DFT results

Mg4HgO5 in I4/m by PET-MAD-S 1.6 (machine-learned potential) → G<sub>VRH</sub> 85.72 GPa, E<sub>Hill</sub> 215.1 GPa, elastic constant C<sub>11</sub> 234.5 GPa, elastic constant C<sub>12</sub> 91.68 GPa, elastic constant C<sub>13</sub> 103.5 GPa, elastic constant C<sub>33</sub> 250.0 GPa
Al<sub>3</sub>InAsSb<sub>3</sub> in P3m1, #156 by DFT (PBEsol) → G<sub>VRH</sub> 25.79 GPa, E<sub>Hill</sub> 66.61 GPa, elastic constant C<sub>11</sub> 89.06 GPa, elastic constant C<sub>12</sub> 38.93 GPa, elastic constant C<sub>13</sub> 28.34 GPa, elastic constant C<sub>33</sub> 109.8 GPa
Zr<sub>2</sub>Ge in I4/mcm, #140 by MACE-MPA-0 (machine-learned potential) → G<sub>VRH</sub> 74.23 GPa, E<sub>Hill</sub> 183.1 GPa, elastic constant C<sub>11</sub> 202.7 GPa, elastic constant C<sub>12</sub> 71.78 GPa, elastic constant C<sub>13</sub> 73.79 GPa, elastic constant C<sub>33</sub> 186.8 GPa
Bi<sub>2</sub>Fe in I4/mcm, #140 by HSE06 hybrid DFT (remark: doubtful) → G<sub>VRH</sub> 16.60 GPa, E<sub>Hill</sub> 45.43 GPa, elastic constant C<sub>11</sub> 79.81 GPa, elastic constant C<sub>12</sub> 39.27 GPa, elastic constant C<sub>13</sub> 46.46 GPa, elastic constant C<sub>33</sub> 97.55 GPa
Mo2RuNi in Pmm2 by MACE-MPA-0 (machine-learned potential) → G<sub>VRH</sub> 69.78 GPa, E<sub>Hill</sub> 190.8 GPa, energy relative to the P4/mmm phase 18.48 meV atom⁻¹, Poisson's ratio (Hill) 0.367, aggregate compressional wave velocity V<sub>P</sub> 5.644 km/s, isotropic aggregate V<sub>S</sub> 2.586 km/s
AlNiNb in F-43m, #216 by MACE-MPA-0 (machine-learned potential) → G<sub>VRH</sub> 62.50 GPa, E<sub>Hill</sub> 164.0 GPa, elastic constant C<sub>11</sub> 228.3 GPa, elastic constant C<sub>12</sub> 103.8 GPa, elastic constant C<sub>44</sub> 62.66 GPa, Poisson's ratio (Hill) 0.312
AuCs<sub>2</sub>Cl in R-3m, #166 by vdW-DF2 → G<sub>VRH</sub> 5.55 GPa, E<sub>Hill</sub> 14.45 GPa, elastic constant C<sub>11</sub> 19.33 GPa, elastic constant C<sub>12</sub> 6.68 GPa, elastic constant C<sub>13</sub> 10.37 GPa
Li<sub>3</sub>F<sub>2</sub>Cl in P-3m1, #164 by PET-MAD-S 1.6 (machine-learned potential) → G<sub>VRH</sub> 26.51 GPa, E<sub>Hill</sub> 68.11 GPa, elastic constant C<sub>11</sub> 101.3 GPa, elastic constant C<sub>12</sub> 42.61 GPa, elastic constant C<sub>13</sub> 22.97 GPa, elastic constant C<sub>33</sub> 96.90 GPa
Al<sub>3</sub>AuP<sub>4</sub> in P3m1, #156 by GFN1-xTB (tight binding) → G<sub>VRH</sub> 23.68 GPa, E<sub>Hill</sub> 64.15 GPa, elastic constant C<sub>11</sub> 102.2 GPa, elastic constant C<sub>12</sub> 57.06 GPa, elastic constant C<sub>13</sub> 51.97 GPa, elastic constant C<sub>33</sub> 140.9 GPa
Zn<sub>2</sub>Cd<sub>3</sub>PbSe<sub>6</sub> in Cm, #8 by DFT (PBEsol) → G<sub>VRH</sub> 14.87 GPa, E<sub>Hill</sub> 40.11 GPa, Poisson's ratio (Hill) 0.349, aggregate compressional wave velocity V<sub>P</sub> 3.256 km/s, isotropic aggregate V<sub>S</sub> 1.569 km/s, elastic Debye temperature θ<sub>D</sub> 176.5 K
Ca3Al4Sn2 in P-62m by MACE-MPA-0 (machine-learned potential) → G<sub>VRH</sub> 22.30 GPa, E<sub>Hill</sub> 57.61 GPa, elastic constant C<sub>11</sub> 70.86 GPa, elastic constant C<sub>12</sub> 34.54 GPa, elastic constant C<sub>13</sub> 31.60 GPa, elastic constant C<sub>33</sub> 77.91 GPa
Pt<sub>4</sub>Ti<sub>4</sub>Ge<sub>3</sub>Si in Pmm2, #25 by PET-OMat-S (machine-learned potential) → G<sub>VRH</sub> 60.42 GPa, E<sub>Hill</sub> 160.5 GPa, Poisson's ratio (Hill) 0.329, aggregate compressional wave velocity V<sub>P</sub> 4.984 km/s, isotropic aggregate V<sub>S</sub> 2.518 km/s, elastic Debye temperature θ<sub>D</sub> 322.6 K
Li<sub>3</sub>Cs<sub>3</sub>As<sub>2</sub> in R-3m, #166 by DFT-LDA → G<sub>VRH</sub> 6.00 GPa, E<sub>Hill</sub> 16.20 GPa, elastic constant C<sub>11</sub> 29.39 GPa, elastic constant C<sub>12</sub> 11.50 GPa, elastic constant C<sub>13</sub> 13.47 GPa
monoclinic aluminum niobate by r2SCAN meta-GGA → G<sub>VRH</sub> 83.42 GPa, E<sub>Hill</sub> 218.9 GPa, Poisson's ratio (Hill) 0.312, aggregate compressional wave velocity V<sub>P</sub> 8.394 km/s, isotropic aggregate V<sub>S</sub> 4.387 km/s, elastic Debye temperature θ<sub>D</sub> 642.9 K
Hg2ZnSeTe2 in I-4m2 by DFT-LDA → G<sub>VRH</sub> 17.44 GPa, E<sub>Hill</sub> 47.10 GPa, elastic constant C<sub>11</sub> 80.59 GPa, elastic constant C<sub>12</sub> 30.99 GPa, elastic constant C<sub>13</sub> 45.25 GPa, elastic constant C<sub>33</sub> 66.49 GPa
NbMo3 in Fm-3m by PET-OMat-S (machine-learned potential) → G<sub>VRH</sub> 92.25 GPa, E<sub>Hill</sub> 244.2 GPa, elastic constant C<sub>11</sub> 401.8 GPa, elastic constant C<sub>12</sub> 144.8 GPa, elastic constant C<sub>44</sub> 73.72 GPa, Poisson's ratio (Hill) 0.323